Cu2AlBSe4 (space group I-4) by PET-OMat-S (machine-learned potential) → E$_{form}$ -0.35 eV atom⁻¹
NaLi7F8 (space group Fm-3m) by DFT-PBE (remark: doubtful: it includes the strain energy of another functional's geometry) → E$_{form}$ -2.89 eV atom⁻¹